CrHf2N6Nb3 (No. 156) by PBEsol+DMFT → largest local d moment surviving at long times in the paramagnet 1.950 μB, maximum equal-time d-shell moment 2.480 μB